{"compound": "orthorhombic YMgCo₂", "space_group": "Pmma, #51", "method": "PBEsol", "formation energy from the elements [eV per atom]": -0.11}
{"compound": "monoclinic Co₃TiS₅", "space_group": "C2/m, #12", "method": "r2SCAN+rVV10", "formation energy from the elements [eV per atom]": -0.84}
{"compound": "tetragonal Li₂FeF₄", "space_group": "P4/mmm, #123", "method": "r2SCANh", "formation energy from the elements [eV per atom]": -2.77}
{"compound": "monoclinic MgIrAs₂Se₆", "space_group": "P2₁, #4", "method": "r2SCAN+rVV10", "formation energy from the elements [eV per atom]": -0.44}
{"compound": "trigonal AlMo₂N₅", "space_group": "P3m1, #156", "method": "r²SCAN", "formation energy from the elements [eV per atom]": -0.67}
{"compound": "trigonal Y₂CuFeO₅", "space_group": "P31m, #157", "method": "r2SCAN+U", "formation energy from the elements [eV per atom]": -2.76}
{"compound": "hexagonal HfZrTiMo₃", "space_group": "P6̄m2, #187", "method": "r²SCAN", "formation energy from the elements [eV per atom]": -0.13}
{"compound": "orthorhombic Hf₃MoAs₆", "space_group": "Pmc2₁, #26", "method": "r2SCAN+rVV10", "formation energy from the elements [eV per atom]": -0.77}
{"compound": "tetragonal CoScVS₄", "space_group": "I4̄2d, #122", "method": "r2SCAN+rVV10", "formation energy from the elements [eV per atom]": -1.35}
{"compound": "hexagonal TaFe₂As₃", "space_group": "P6̄m2, #187", "method": "r2SCAN+rVV10", "formation energy from the elements [eV per atom]": -0.03}
{"compound": "WSb2Se5", "space_group": "R3m", "method": "r2SCAN+rVV10", "formation energy from the elements [eV per atom]": -0.11}
{"compound": "trigonal manganese(IV) sulfate", "space_group": "P3̄, #147", "method": "r2SCAN+U+rVV10", "formation energy from the elements [eV per atom]": -1.47}
{"compound": "rhombohedral Y₂Mg₄C₃Se", "space_group": "R3̄m, #166", "method": "r²SCAN", "formation energy from the elements [eV per atom]": -0.26}
{"compound": "monoclinic Cu₃O₂F₂", "space_group": "P2₁/c, #14", "method": "r2SCAN+U+rVV10", "formation energy from the elements [eV per atom]": -1.19}
{"compound": "Ba3Mn4Zn3As4Te4", "space_group": "I-4m2", "method": "r2SCAN+rVV10", "formation energy from the elements [eV per atom]": -0.94}
{"compound": "monoclinic Ge₂Te₃", "space_group": "C2/c, #15", "method": "rev-vdW-DF2", "formation energy from the elements [eV per atom]": 0.01}
{"compound": "hexagonal KBa₂RuNb₂O₉", "space_group": "P6₃/mmc, #194", "method": "r²SCAN", "formation energy from the elements [eV per atom]": -2.72}
{"compound": "NaBaV2O5", "space_group": "P4/mmm", "method": "r²SCAN", "formation energy from the elements [eV per atom]": -2.57}
{"compound": "monoclinic Rb₂CuPd₂S₄", "space_group": "Pm, #6", "method": "r2SCAN+rVV10", "formation energy from the elements [eV per atom]": -0.78}
{"compound": "orthorhombic CoNi₂Zn₂P₂S₂", "space_group": "Pmm2, #25", "method": "r2SCAN+rVV10", "formation energy from the elements [eV per atom]": -0.51}
{"compound": "orthorhombic AlGe₂N₃", "space_group": "Pmn2₁, #31", "method": "r2SCAN+rVV10", "formation energy from the elements [eV per atom]": -0.57}
{"compound": "trigonal GaCrMoTe₄", "space_group": "P3m1, #156", "method": "r2SCAN+rVV10", "formation energy from the elements [eV per atom]": -0.32}
{"compound": "orthorhombic Ti₂Ge₃", "space_group": "Pmmn, #59", "system": "ISPIN = 1", "method": "r²SCAN", "formation energy from the elements [eV per atom]": -0.48}
{"compound": "monoclinic CaMg₃Cd₂Bi₄", "space_group": "C2/m, #12", "method": "r2SCAN+rVV10", "formation energy from the elements [eV per atom]": -0.37}